Computed values

monoclinic Be$_4$Li$_2$NaKP$_4$ [C2/m]
functional: PBEsol
formation energy per atom: -0.5 eV per atom

hexagonal IrHfGe [P$\bar{6}$m2]
functional: MACE-MPA-0 (machine-learned potential)
formation energy per atom: -0.8 eV per atom

Ra2ZnWO6 [Fm-3m]
functional: LDA
formation energy per atom: -2.7 eV per atom

orthorhombic Mo$_2$HfTaP$_4$ [Amm2]
functional: PBEsol
formation energy per atom: -0.9 eV per atom

cubic MoW [Fd$\bar{3}$m]
functional: PET-OMAD-S (machine-learned potential)
formation energy per atom: 0.0 eV per atom

tetragonal Al$_5$Rh$_4$Nb [P4/mmm]
functional: SCAN
formation energy per atom: -1.1 eV per atom

AlPd3 [Pm-3m]
functional: rMS-RPBEl
formation energy per atom: -0.7 eV per atom

NaIF2 [P63/mmc]
functional: PBEsol
formation energy per atom: -1.8 eV per atom

tetragonal Co$_2$RuSi$_3$ [P4/mmm]
functional: PBEsol
formation energy per atom: -0.6 eV per atom

Mg5CdTe3Se3 [Pmm2]
functional: HSE06
formation energy per atom: -1.0 eV per atom

trigonal FeV$_2$ [P$\bar{3}$m1]
functional: r²SCAN-L
formation energy per atom: -0.1 eV per atom

hexagonal Zr$_3$N [P6$_3$22]
functional: rev-vdW-DF2
formation energy per atom: -1.0 eV per atom

CuAgTe4O10 [P-1]
functional: HSE06+D3(BJ)
formation energy per atom: -0.8 eV per atom

orthorhombic AuRb$_2$I [Cmcm]
functional: r²SCAN+SOC
formation energy per atom: -1.0 eV per atom

trigonal TiCdSeO$_6$ [P312]
functional: MACE-MPA-0 (machine-learned potential)
formation energy per atom: -1.7 eV per atom

hexagonal TiZrC [P$\bar{6}$2m]
functional: LAK
remark: doubtful: it includes the strain energy of another functional's geometry
formation energy per atom: -0.3 eV per atom